Simulation summary

r2SCAN+rVV10 gives the band of the O-H stretch of hydrogen-bonded OH bonded to Si (the 2nd highest in wavenumber of 3 such; one mode per cell) at the reacting site after the step O-H* + SiMe3(NC4H8) → O-SiMe2(NC4H8)* + CH4 on amorphous SiO2 with a surface OH density of 4.1 nm⁻² (simulation cell of 1.5 nm²) (remark: one small patch, and a learned potential made the glass; the product may have lower forms) a mean length of the bonds involved in the stretch of 0.983 Å, a Cartesian interatomic force constant along the bond of 39.3 eV/Å² and a H···O hydrogen-bond length of 1.66 Å.
PBEsol predicts that the band of the antisymmetric N-C stretch of CH3 bonded to N (mixed with the bend of CH bonded to two C and Hf; rock of CH3 bonded to N; the 3rd highest in wavenumber of 3 such; one mode per cell) at the reacting site after the step HfCp(NMe2)3 → Hf(C5H5)(NMe2)2* + NMe2* on clean Si(100)-p(2×2) with buckled dimers (simulation cell of 1.2 nm²) (remark: the product may have lower forms) has a mean length of the bonds involved in the stretch of 1.473 Å.